Relaxed structures from a DFT study of interstitial C near the interface of Al2O3 on 4H-SiC(0001)

They can include metastable forms and reference structures, such as a clean host or a free molecule. Learned potentials proposed many of the starting structures, and made any amorphous part.

A periodic cell (Al100C151H8O162Si150), relaxed in HSE06:
571
Lattice="10.6706 11.0892 0 -11.5242 11.0892 0 0.2194 0.2714 24.2736" pbc="T T T"
C 7.715 11.877 0.13
C -0.783 3.105 0.213
C -3.816 3.731 0.223
C 4.273 4.465 0.161
C -4.62 6.653 0.218
C -2.439 8.909 0.242
C -5.514 9.635 0.173
C -3.382 11.896 0.167
C -4.22 14.841 0.232
C 3.83 15.51 0.18
C -5.059 17.764 0.194
C -0.01 19.315 0.203
C 0.037 0.096 0.292
C -7.683 7.518 0.283
C 3.447 7.599 0.293
C 5.54 9.631 0.27
C -8.516 10.493 0.269
C -6.364 12.622 0.318
C 4.693 12.567 0.348
C -1.218 14.208 0.259
C -2.88 20.01 0.273
C 2.207 2.36 0.351
C 1.286 5.284 0.355
C -1.645 5.988 0.409
C 1.765 13.399 0.388
C 0.853 16.334 0.383
C -2.075 17.087 0.438
Si -2.503 2.519 0.785
Si -6.372 6.188 0.763
Si 4.737 6.214 0.754
Si 1.712 7.077 0.81
Si -4.216 8.402 0.794
Si 6.873 8.408 0.817
C 2.456 10.361 0.802
Si -2.127 10.686 0.85
Si 6.038 11.344 0.843
Si -5.054 11.368 0.806
Si -2.935 13.615 0.818
Si -5.927 14.372 0.843
Si 0.45 1.855 0.862
Si -3.377 5.446 0.896
Si -1.17 7.729 0.921
Si -7.18 9.217 0.894
Si -10.232 9.91 0.885
Si 8.98 10.685 0.866
Si 0 12.945 0.858
Si 5.149 14.344 0.862
Si -3.805 16.552 0.892
Si 1.26 18.118 0.872
Si 2.629 4.08 0.981
Si -0.391 4.758 1.044
Si -8.045 12.178 0.978
Si 2.19 15.138 1.01
Si -1.624 18.806 0.992
Si 3.936 9.213 1.097
Si 3.027 12.154 1.067
Si -0.833 15.853 1.074
C 1.297 10.164 1.662
C -2.493 2.53 2.723
C -6.36 6.228 2.704
C 4.743 6.239 2.708
C -4.185 8.444 2.711
C 6.92 8.435 2.742
C -2.044 10.67 2.746
C -5.055 11.39 2.73
C -2.92 13.616 2.745
C 0.493 1.813 2.765
C 2.619 4.041 2.833
C -3.353 5.482 2.781
C 1.771 7.018 2.756
C -1.169 7.732 2.797
C -7.204 9.211 2.773
C -10.18 9.933 2.778
C 9.022 10.674 2.765
C 6.047 11.397 2.761
C -8.051 12.158 2.824
C 0.074 12.874 2.775
C -5.923 14.366 2.751
C 5.182 14.37 2.765
C -3.793 16.571 2.788
C 1.321 18.065 2.78
C -0.368 4.761 2.876
C 3.954 9.191 2.931
C 3.074 12.185 2.907
C 2.191 15.116 2.859
C -0.807 15.84 2.902
C -1.637 18.803 2.851
C 1.018 9.917 2.996
Si -1.223 1.31 3.391
Si 0.916 3.52 3.449
Si -2.09 4.244 3.424
Si -5.069 5.01 3.387
Si 3.055 5.77 3.405
Si 0.085 6.496 3.448
Si -2.913 7.218 3.381
Si 5.232 7.932 3.425
Si -5.909 7.954 3.353
Si -8.907 8.699 3.41
Si -0.787 9.451 3.442
Si -3.773 10.168 3.368
Si 7.324 10.165 3.398
Si -6.752 10.917 3.41
Si -9.767 11.656 3.412
Si -1.65 12.396 3.402
Si -4.633 13.121 3.367
Si 6.476 13.129 3.38
Si -7.611 13.888 3.429
Si -2.531 15.332 3.44
Si -5.503 16.089 3.388
Si 2.619 16.858 3.416
Si -3.351 18.296 3.42
Si -1.22 20.537 3.422
Si 4.371 10.927 3.488
Si 1.378 11.739 3.529
Si 3.504 13.911 3.475
Si 0.481 14.608 3.465
Si -0.363 17.578 3.472
Si 2.287 8.657 3.554
C -1.22 1.308 5.294
C 0.92 3.515 5.326
C -2.079 4.252 5.311
C -5.066 5.007 5.286
C 3.053 5.749 5.307
C 0.077 6.482 5.33
C -2.917 7.219 5.28
C 5.204 7.94 5.322
C -5.911 7.954 5.263
C -8.902 8.693 5.304
C -0.784 9.443 5.321
C -3.773 10.169 5.269
C 7.318 10.166 5.298
C -6.765 10.911 5.296
C -9.76 11.651 5.301
C -1.645 12.395 5.302
C -4.638 13.124 5.275
C 6.464 13.129 5.288
C -7.617 13.873 5.312
C 0.49 14.602 5.343
C -2.514 15.341 5.325
C -5.497 16.09 5.29
C 2.623 16.84 5.31
C -0.362 17.568 5.346
C -3.353 18.303 5.313
C -1.218 20.534 5.31
C 2.219 8.671 5.402
C 4.339 10.918 5.359
C 1.344 11.664 5.377
C 3.487 13.887 5.35
Si 0.487 1.788 5.932
Si -2.506 2.531 5.928
Si 2.628 4.016 5.933
Si -0.366 4.748 5.936
Si -3.355 5.496 5.913
Si -6.339 6.239 5.921
Si 4.762 6.227 5.944
Si -1.217 7.713 5.93
Si -4.206 8.447 5.903
Si 6.899 8.444 5.947
Si -7.191 9.185 5.917
Si -10.181 9.925 5.931
Si -2.077 10.67 5.925
Si 9.023 10.671 5.926
Si -5.058 11.399 5.906
Si 6.051 11.405 5.941
Si -8.049 12.142 5.919
Si -2.942 13.618 5.929
Si -5.906 14.364 5.918
Si 5.201 14.375 5.934
Si -3.791 16.581 5.933
Si 1.344 18.063 5.949
Si -1.648 18.806 5.938
Si 1.777 6.951 5.982
Si 3.932 9.179 5.979
Si 0.922 9.917 5.969
Si 3.065 12.158 5.972
Si 0.049 12.89 5.969
Si 2.198 15.116 5.952
Si -0.802 15.84 5.952
C 0.491 1.784 7.814
C 2.625 4.01 7.819
C -0.368 4.744 7.818
C -3.35 5.498 7.796
C 4.756 6.229 7.829
C -1.22 7.713 7.803
C -4.214 8.445 7.791
C 6.886 8.449 7.83
C -7.197 9.183 7.81
C 0.92 9.915 7.839
C -2.08 10.669 7.805
C 9.019 10.67 7.811
C -5.067 11.393 7.79
C 6.035 11.399 7.821
C -8.05 12.141 7.8
C 3.05 12.148 7.841
C 0.059 12.879 7.841
C -2.945 13.617 7.817
C 8.157 13.618 7.815
C -5.904 14.367 7.805
C 5.198 14.372 7.817
C 2.194 15.106 7.834
C -0.801 15.835 7.834
C -3.783 16.586 7.814
C 4.33 17.323 7.808
C 1.341 18.05 7.833
C -1.65 18.807 7.814
C 0.492 21.003 7.815
C 1.77 6.949 7.854
C 3.91 9.186 7.859
Si -0.802 3.01 8.43
Si -1.647 5.993 8.438
Si -4.629 6.72 8.442
Si -2.511 8.939 8.431
Si -5.49 9.671 8.447
Si -8.477 10.421 8.445
Si -0.368 11.143 8.448
Si -3.377 11.887 8.437
Si 7.729 11.89 8.447
Si -6.338 12.636 8.415
Si 4.766 12.644 8.442
Si -9.322 13.371 8.439
Si -1.239 14.105 8.448
Si -7.188 15.59 8.444
Si 3.91 15.599 8.443
Si -0.789 22.231 8.438
Si 1.337 5.224 8.468
Si 3.478 7.456 8.478
Si 0.483 8.184 8.462
Si 8.591 8.943 8.452
Si 5.616 9.678 8.488
Si 2.624 10.424 8.476
Si 1.772 13.381 8.464
Si -4.205 14.876 8.46
Si 6.899 14.879 8.456
Si 0.906 16.327 8.47
Si -2.079 17.088 8.454
Si -5.057 17.808 8.467
Si 3.047 18.55 8.452
Si 0.055 19.278 8.457
C -0.818 2.992 10.305
C -1.635 6.006 10.307
C -4.626 6.712 10.322
C 0.488 8.173 10.348
C -2.519 8.944 10.305
C 8.579 8.947 10.326
C -5.503 9.663 10.349
C -8.481 10.431 10.345
C -0.365 11.126 10.325
C -3.4 11.877 10.329
C 7.701 11.88 10.338
C -6.341 12.647 10.284
C 4.756 12.653 10.308
C -9.319 13.374 10.345
C -1.252 14.084 10.324
C -7.19 15.584 10.335
C 3.907 15.59 10.335
C -2.066 17.102 10.325
C -5.057 17.805 10.347
C 3.034 18.542 10.347
C -0.789 22.214 10.322
C 1.33 5.207 10.368
C 3.463 7.455 10.37
C 5.596 9.674 10.391
C 2.616 10.435 10.371
C 1.775 13.382 10.366
C -4.197 14.896 10.374
C 6.904 14.895 10.371
C 0.9 16.304 10.374
C 0.059 19.262 10.351
Si 0.483 1.771 10.896
Si 2.631 4.005 10.938
Si -0.41 4.726 10.938
Si -1.237 7.727 10.947
Si -7.211 9.176 10.946
Si -2.096 10.659 10.901
Si 9.006 10.662 10.911
Si -8.029 12.159 10.943
Si 0.05 12.861 10.907
Si -2.968 13.597 10.899
Si 8.14 13.599 10.892
Si -5.897 14.359 10.917
Si 5.2 14.369 10.923
Si 2.204 15.106 10.948
Si 4.344 17.322 10.937
Si -3.309 5.552 11.019
Si 4.769 6.224 10.953
Si 1.754 6.926 10.964
Si -4.219 8.428 10.98
Si 6.881 8.431 11.01
Si 3.886 9.181 10.975
Si 0.912 9.892 10.959
Si -5.115 11.391 10.967
Si 5.988 11.405 10.992
Si 3.065 12.166 10.964
Si -0.841 15.823 10.953
Si -3.739 16.644 11.042
Si 1.33 18.021 10.966
Si -1.665 18.822 10.974
Si 0.491 20.979 10.956
H 0.507 1.736 12.371
H 4.741 6.187 12.443
H 0.081 12.809 12.381
H 4.322 17.297 12.427
O -0.546 4.639 12.516
O -2.021 10.723 12.534
O 9.063 10.729 12.544
O -0.975 15.746 12.532
O 2.781 4.009 12.614
O -3.117 5.717 12.645
O 1.824 6.876 12.62
O -1.352 7.89 12.595
O -4.19 8.287 12.575
O 6.904 8.299 12.605
O -7.322 9.27 12.591
O 3.77 9.286 12.624
O 0.897 9.7 12.602
O -5.34 11.451 12.596
O 5.765 11.5 12.631
O -7.892 12.247 12.616
O 3.2 12.254 12.638
O -3.094 13.516 12.557
O 8.021 13.519 12.552
O -5.911 14.274 12.586
O 5.182 14.283 12.594
O 2.361 15.117 12.625
O 1.411 17.971 12.628
O -1.788 18.994 12.627
O 0.482 20.782 12.596
O -3.545 16.816 12.667
Al -3.001 7.404 13.528
Al -6.845 10.832 13.466
Al 4.243 10.866 13.502
Al -7.499 13.977 13.53
Al -1.749 4.049 13.649
Al 3.601 14.005 13.552
Al -3.441 18.513 13.579
Al 2.02 8.467 13.663
Al -0.953 9.409 13.676
Al -4.624 13.417 13.738
Al 6.458 13.384 13.711
Al -2.178 15.157 13.672
Al 1.578 19.58 13.67
Al -1.404 20.51 13.712
Al -1.971 12.108 13.754
Al 9.123 12.11 13.762
Al 2.545 5.381 13.929
Al 2.126 16.511 13.929
O -1.197 13.675 14.119
O -0.781 2.587 14.151
O -0.653 11.078 14.433
O 10.451 11.096 14.422
O -3.388 3.728 14.542
O -2.416 8.857 14.588
O -8.383 10.113 14.582
O 2.709 10.109 14.62
O -3.575 12.083 14.595
O 7.518 12.101 14.608
O -6.405 12.997 14.606
O 4.665 13.004 14.635
O -3.8 14.84 14.572
O -2.86 19.979 14.644
O 3.917 4.349 14.715
O 2.872 7.044 14.703
O 0.479 8.738 14.737
O 3.493 15.469 14.73
O 2.455 18.171 14.718
O 0.034 19.87 14.769
O 1.249 4.491 14.932
Al -10.029 10.987 14.866
Al 1.071 10.996 14.851
O -9.513 12.701 14.886
O 1.554 12.713 14.894
O 0.83 15.641 14.934
O -1.364 5.198 15.029
Al 0.273 13.888 15.046
Al 0.699 2.736 15.067
O -5.952 10.426 15.11
O -1.779 16.269 15.062
O -3.509 6.778 15.216
O 5.12 10.495 15.166
O -3.931 17.9 15.251
Al -3.188 5.083 15.661
Al -3.621 16.215 15.724
Al -4.42 11.132 15.769
Al 6.665 11.197 15.804
Al 0.122 5.443 15.93
Al -0.303 16.584 15.95
Al -7.284 9.594 16.046
Al 3.813 9.585 16.083
Al -2.976 8.316 16.179
Al -6.809 12.429 16.214
Al 4.268 12.424 16.257
Al -3.438 19.471 16.265
Al -7.099 15.437 16.399
Al 3.968 15.445 16.424
Al 2.861 7.118 16.461
Al 0.397 8.559 16.542
Al 2.404 18.25 16.474
O -0.149 2.303 16.647
O 0.982 6.832 16.564
O -10.525 10.632 16.621
O 0.563 10.585 16.604
O -0.557 13.536 16.622
O 0.533 17.984 16.598
Al -0.086 19.708 16.606
O 4.527 7.984 16.742
O -5.327 15.421 16.704
O -8.804 8.863 16.822
O 5.751 15.43 16.751
O -6.575 8.012 16.851
O 2.302 8.831 16.894
O -3.735 9.93 16.862
O 7.357 10.051 16.917
O -5.156 12.412 16.852
O 5.927 12.471 16.903
O -1.386 8.343 17.045
O -7.636 11.092 17.001
O 3.438 11.07 17.076
O -7.477 13.818 17.135
O 3.55 13.824 17.13
O 3.232 5.474 17.227
O 2.799 16.622 17.248
O -1.851 19.563 17.167
O -2.308 4.901 17.264
O -2.709 16.231 17.312
Al -0.261 11.999 17.415
Al 0.246 0.878 17.591
O 0.291 4.64 17.569
Al -4.733 13.987 17.625
O -0.134 15.841 17.606
Al -1.085 3.471 17.73
O -3.818 7.382 17.719
Al 6.404 14.023 17.697
Al -1.568 14.733 17.695
O 7.191 7.516 17.764
Al -9.166 10.393 17.849
Al 1.868 10.414 17.881
O -3.05 13.737 17.916
O 8.076 13.628 18.1
Al -5.47 7.778 18.223
Al 1.846 5.056 18.337
Al -2.606 6.249 18.319
Al 5.418 7.76 18.295
O -1.624 11.359 18.281
O 1.324 12.146 18.322
O -9.667 12.113 18.397
Al 1.397 16.309 18.372
Al -2.966 17.62 18.389
O 0.55 8.87 18.583
O 9.68 11.19 18.601
Al -8.237 13.137 18.585
Al 2.73 13.192 18.564
O 0.145 20.177 18.647
Al -3.805 10.296 18.662
Al 7.041 10.305 18.693
Al -1.186 8.659 18.811
O -5.414 9.448 18.942
O 5.463 9.551 18.873
Al -1.663 20.201 19
O 1.848 14.673 19.136
O 2.342 3.484 19.169
O -1.079 13.903 19.239
O -0.498 2.594 19.267
O -1.343 6.959 19.306
O -8.301 9.9 19.28
Al -2.429 12.615 19.256
O -5.302 14.449 19.334
O 5.643 14.5 19.345
O 5.534 6.221 19.429
Al 8.69 12.501 19.432
O -1.774 18.39 19.445
O -5.786 6.455 19.541
O 3.711 7.798 19.515
O 2.51 9.971 19.484
O -4.178 11.884 19.476
O -6.912 12.234 19.493
O 4.042 12.229 19.514
O 1.621 6.283 19.595
Al 1.941 8.157 19.566
O -2.663 9.303 19.602
O 8.143 9.367 19.647
O 6.869 11.902 19.581
Al -6.713 10.433 19.655
Al 4.169 10.414 19.688
O 1.243 17.552 19.666
O -3.098 5.36 19.75
O -3.287 16.534 19.787
Al 1.349 19.527 19.848
Al -4.765 5.053 19.977
Al 0.417 14.101 20.039
Al -4.917 16.053 19.957
Al 0.988 2.822 20.14
Al -5.503 13.047 20.433
Al 5.436 13.076 20.421
Al 4.422 6.769 20.718
O -7.774 8.095 20.685
Al -1.799 6.126 20.87
O -1.92 12.067 20.907
O 0.927 12.661 20.918
Al -2.104 17.406 20.941
O -1.371 20.759 21.013
Al -6.689 6.892 21.113
O -10.032 12.448 21.071
O 0.69 4.159 21.22
O -0.606 9.592 21.163
O 9.098 12.167 21.233
O 0.214 15.371 21.202
Al 1.475 5.855 21.379
O 1.714 8.186 21.405
Al -2.47 9.184 21.423
Al 8.409 9.184 21.441
O -6.559 10.306 21.431
Al -0.322 11.387 21.392
Al 1.068 16.961 21.432
O 3.406 5.518 21.544
O 4.261 10.208 21.485
Al 10.686 11.336 21.51
O 0.934 20.28 21.511
O -2.841 7.368 21.615
O -7.075 13.649 21.6
O 3.9 13.627 21.573
O 2.977 16.545 21.615
O -0.247 6.632 21.662
O -0.507 17.992 21.742
O -3.332 18.478 21.701
O -4.713 5.126 21.806
O 5.548 7.736 21.759
O -4.188 13.381 21.776
O 6.668 13.374 21.814
O -5.054 16.136 21.785
O -5.381 7.885 21.879
Al 2.382 12.579 21.942
O -1.93 4.599 21.994
O -3.737 10.348 21.954
O 7.056 10.26 22.021
Al -8.066 9.342 22.059
Al 2.753 9.431 22.109
Al -8.521 12.552 22.119
O -2.272 15.812 22.075
Al 0.005 8.274 22.344
O 1.75 10.881 22.398
Al 7.7 11.939 22.388
Al -2.996 12.007 22.389
Al -3.514 3.898 22.529
Al -5.28 9.629 22.469
Al -3.829 14.998 22.544
Al -4.739 17.82 22.512
Al -0.468 19.694 22.502
Al -4.212 6.788 22.556
Al 5.483 9.419 22.592
Al 3.471 15.126 22.624
Al -7.56 15.187 22.574
Al -0.284 4.276 22.722
Al -0.686 15.345 22.767
O -8.314 10.986 23.045
O -0.869 11.942 22.968
O -7.608 8.037 23.148
O -1.777 9.055 23.137
O -2.238 20.239 23.145
O 2.626 2.843 23.172
O 1.221 5.339 23.217
O 3.708 8.476 23.234
O -11.154 11.372 23.157
O 2.17 13.822 23.208
O 0.808 16.367 23.244
H 4.868 12.83 23.528
H -6.156 12.884 23.498
H -1.392 6.283 23.592
H -1.794 17.407 23.625
C 0.656 8.472 24.243
Si 0.994 10.339 24.243
C -0.347 11.601 24.245
